DFT results

Pd5AlI2, sheet, +1.5% uniaxial strain in its plane, at right angles to a shortest lattice vector by DFT (PBEsol) (remark: without LO-TO splitting) => highest-frequency Γ mode without LO–TO splitting 266 cm⁻¹
trigonal WMoTe4 (P-3m1), +1.5% biaxial strain in the (0001) plane by rev-vdW-DF2 => atomic volume 26.0 Å³ per atom